DFT results

## VMoS3Se in Pm, ultrathin sheet, number of layers: 2
r²SCAN+D3(BJ) results
mean nearest-neighbor separation: 2.376 Å
height difference Δz between the highest and lowest atoms: 9.292 Å
average layer-to-layer distance: 6.034 Å

## MnSeTe in P3m1, ultrathin sheet, number of layers: 2
rVV10 results
mean nearest-neighbor separation: 2.579 Å
height difference Δz between the highest and lowest atoms: 9.056 Å
average layer-to-layer distance: 6.049 Å

## Pd4Ge in Cmmm, (100) surface, 4.0 Å film
DFT (r2SCAN) results
mean nearest-neighbor separation: 2.448 Å
slab thickness d between the centres of the outermost atoms: 2.052 Å
minimum atomic pair distance r_min: 2.443 Å

## BiZnSrSb in I4/mmm, (100) surface, film thickness 4.5 Å
DFT (r2SCAN) results
mean nearest-neighbor separation: 2.947 Å
slab thickness d between the centres of the outermost atoms: 7.725 Å
minimum atomic pair distance r_min: 2.677 Å

## BaMg2 in P63/mmc, (10-10) surface, 17.0 Å film
DFT (r2SCAN) results
mean nearest-neighbor separation: 3.341 Å
slab thickness d between the centres of the outermost atoms: 15.46 Å
minimum atomic pair distance r_min: 3.060 Å

## GaCu2La2 in Immm, (100) surface, film thickness 4.3 Å
DFT (r2SCAN) results
mean nearest-neighbor separation: 2.637 Å
slab thickness d between the centres of the outermost atoms: 2.501 Å
minimum atomic pair distance r_min: 2.321 Å

## LiNaTe in Pnma, (001) surface, film thickness 8.3 Å
hybrid DFT (HSE06) results
mean nearest-neighbor separation: 2.812 Å
slab thickness d between the centres of the outermost atoms: 6.848 Å
minimum atomic pair distance r_min: 2.651 Å

## AlZr4C2Sb in P-6m2, (11-20) surface, film thickness 8.3 Å
DFT (r2SCAN) results
mean nearest-neighbor separation: 2.362 Å
slab thickness d between the centres of the outermost atoms: 7.822 Å
minimum atomic pair distance r_min: 2.157 Å

## Li2BaGeO4 in I-42m, (100) surface, 8.1 Å film
hybrid DFT (HSE06) results
mean nearest-neighbor separation: 1.916 Å
slab thickness d between the centres of the outermost atoms: 7.120 Å
minimum atomic pair distance r_min: 1.743 Å

## PbF3, slab model of the (001) surface, about 9 Å thick, with bromine in place of the outermost fluorine
DFT (PBEsol) results
mean nearest-neighbor separation: 2.197 Å
substituent–host NN distance in the slab: 2.545 Å

## Al2O3 in C2/c, (010) surface, 11.5 Å film
hybrid DFT (HSE06) results
mean nearest-neighbor separation: 1.766 Å
slab thickness d between the centres of the outermost atoms: 10.17 Å
minimum atomic pair distance r_min: 1.700 Å

## In3Ti2Hf3 in P63/mcm, (10-10) surface, film thickness 14.2 Å
DFT (r2SCAN) results
mean nearest-neighbor separation: 2.867 Å
slab thickness d between the centres of the outermost atoms: 13.15 Å
minimum atomic pair distance r_min: 2.795 Å

## alpha2-AlTi3, (10-11) surface, film thickness 16.8 Å
DFT (r2SCAN) results
mean nearest-neighbor separation: 2.775 Å
slab thickness d between the centres of the outermost atoms: 16.24 Å
minimum atomic pair distance r_min: 2.697 Å

## Al3CuY2 in P3m1, (11-20) surface, film thickness 8.9 Å
DFT (r2SCAN) results
mean nearest-neighbor separation: 2.699 Å
slab thickness d between the centres of the outermost atoms: 7.101 Å
minimum atomic pair distance r_min: 2.477 Å

## NiIrMo2Ge2 in P-4m2, (001) surface, film thickness 12.6 Å
DFT (r2SCAN) results
mean nearest-neighbor separation: 2.553 Å
slab thickness d between the centres of the outermost atoms: 10.26 Å
minimum atomic pair distance r_min: 2.508 Å

## Ba2Sr4Bi3O2 in I4/mmm, (101) surface, 9.9 Å film
DFT (r2SCAN) results
mean nearest-neighbor separation: 2.782 Å
slab thickness d between the centres of the outermost atoms: 9.072 Å
minimum atomic pair distance r_min: 2.462 Å